Computed values

Within r2SCAN+rVV10, diarsenic triselenide (Pnma) is found to have an effective mass of electrons of 0.29 m_e. Measurements on As2Se3 (phase not stated) find an electron mass of 0.36 m_e.

Be<sub>2</sub>Sn<sub>2</sub>P<sub>3</sub>Sb (C2) was studied in DFT-r2SCAN, where its effective mass of electrons equals 0.34 m_e.

Sc<sub>2</sub>GaF<sub>9</sub> (P-3m1) (-3.6% uniaxial strain along [0001]) was studied in BEEF-vdW (remark: doubtful), where its effective mass of electrons equals 4.31 m_e.

La<sub>2</sub>SnN<sub>2</sub>Se<sub>2</sub> (I4/mmm) was studied in MGGAC, where its effective mass of electrons equals 0.23 m_e.

CdZrSi<sub>2</sub>O<sub>7</sub> (C2) was studied in vdW-DF, where its effective mass of electrons equals 0.61 m_e.

Pb<sub>2</sub>Ge<sub>3</sub>O<sub>8</sub> (C2/m) was studied in DFT-r2SCAN, where its effective mass of electrons equals 1.50 m_e.

NaAgGa<sub>2</sub>Se<sub>4</sub> (I-42m) was studied in mBJ, where its effective mass of electrons equals 0.24 m_e.

Mg<sub>3</sub>LuAl<sub>2</sub>N<sub>3</sub>O<sub>3</sub> (C2/m) was studied in HISS (remark: doubtful), where its effective mass of electrons equals 0.32 m_e.

NaGaS2 (I-42d) was studied in DFT-PBEsol, where its effective mass of electrons equals 0.27 m_e.

monoclinic Cu2GeS3 (Cc) (-3% biaxial strain in the (100) plane) was studied in DFT-r2SCAN, where its effective mass of electrons equals 0.15 m_e.

Sn<sub>2</sub>GeSe<sub>6</sub> (R-3) was studied in DFT (LDA) (remark: doubtful: the gap is so narrow that the bands may be inverted), where its effective mass of electrons equals 0.30 m_e.

Within DFT-PBEsol, scheelite-type zirconium orthogermanate is found to have an effective mass of electrons of 0.86 m_e.

Within DFT-PBEsol, CsAlSe<sub>2</sub> (C2/c) (on the lattice of CsGaSe2) (remark: doubtful: two programs disagree under PBEsol) is found to have an effective mass of electrons of 0.26 m_e.

Within DFT-r2SCAN, SrCaF4 (P4/mmm) (-3% biaxial strain in the (001) plane, other dimensions held) is found to have an effective mass of electrons of 0.62 m_e.

Li<sub>2</sub>CdPbO<sub>4</sub> (P2/m) was studied in WC, where its effective mass of electrons equals 0.30 m_e.

TlVF<sub>8</sub> (Amm2) was studied in WC, where its effective mass of electrons equals 0.44 m_e.

Within DFT-PBEsol, rhombohedral Mg₅SSeTe₃ (#160) is found to have an effective mass of electrons of 0.20 m_e.

cadmium hafnate (R-3) (on the lattice of CaHfO3) was studied in HLE17, where its effective mass of electrons equals 0.52 m_e.

Mg3Cd2ZnO6 (P3m1) was studied in MGGAC, where its effective mass of electrons equals 0.36 m_e.

Ge<sub>2</sub>H<sub>4</sub>O<sub>2</sub>SSe (Pc) (at 1 GPa) was studied in rVV10, where its effective mass of electrons equals 0.69 m_e.

SrSnSe<sub>2</sub> (P4/mmm) was studied in vdW-DF, where its effective mass of electrons equals 0.13 m_e.

carbon dioxide (Pa-3) (at 1.5 GPa) was studied in HSE06+D3, where its effective mass of electrons equals 0.70 m_e.

Within HSE06+D3, Hf2Zr2S7Se (P3m1) is found to have an effective mass of electrons of 0.65 m_e.

Within r2SCAN+D3(BJ)-ATM, C17H15NO4 (P1) is found to have an effective mass of electrons of 4.51 m_e.